Calculations on an F atom (bonded to Hf of the surface) of reacted ClF3 (split into ClF2 (on Hf) and F (on Hf)) on non-crystalline HfO₂ carrying 6.7 fluorine atoms per nm² of surface (0.84 nm⁻² coverage) with r2SCAN+rVV10 (remark: one small patch, and a learned potential made the glass; the surface is metastable, as it has a lower form; other products may be lower) yield a bond length F-Hf (to the surface) of 2.03 Å and a height above the adsorbate-free surface's top heavy atom of -1.4 Å.